DFT results

* (100)-oriented In$_{3}$SbTe$_{2}$ surface (space group Immm, orthorhombic), film 8.6 angstroms in thickness: r2SCAN calculated E$_{gap}$ 0.00 eV
* Sc$_{3}$MnCu$_{2}$Pb$_{3}$ (space group Amm2, orthorhombic): PBEsol+DMFT calculated E$_{gap}$ 0.00 eV
* (110)-oriented ordered Sr$_{0.5}$Ca$_{0.5}$Ag surface (space group P4/mmm, tetragonal), film 5.3 angstroms in thickness: LDA calculated E$_{gap}$ 0.00 eV
* Pb$_{5}$SnSe$_{4}$S$_{2}$ (space group P2/m, monoclinic): HSE06 calculated E$_{gap}$ 0.45 eV
* (110)-oriented NaCaP surface (space group F-43m, cubic), film 4.7 angstroms in thickness: sX-LDA calculated E$_{gap}$ 1.35 eV
* CsBeF3 (space group P212121), (001) surface, 19.4 Å film: HISS calculated E$_{gap}$ 9.18 eV
* CoNi2Al4 (space group R-3m), (0001) surface, 19.4 Å film: rev-vdW-DF2 calculated E$_{gap}$ 0.00 eV
* (110)-oriented Rb$_{2}$Ni$_{3}$S$_{4}$ surface (space group Fmmm, orthorhombic), film 7.5 angstroms in thickness: HISS calculated E$_{gap}$ 0.71 eV
* (10-10)-oriented Mg$_{2}$RhAl$_{3}$ surface (space group P6$_{3}$/mmc, hexagonal), film 13.6 angstroms in thickness: r2SCAN calculated E$_{gap}$ 0.00 eV
* Bi$_{2}$Sb$_{2}$STe$_{5}$ (space group P2/m, monoclinic): GW (G0W0@r2SCAN) calculated E$_{gap}$ 0.39 eV
* (100)-oriented YSc$_{2}$N$_{3}$ surface (space group P4/nmm, tetragonal), film 8.2 angstroms in thickness: HSE06 calculated E$_{gap}$ 0.56 eV
* (11-20)-oriented Hf$_{2}$AlN MAX phase surface, film 7.9 angstroms in thickness: optB86b-vdW calculated E$_{gap}$ 0.00 eV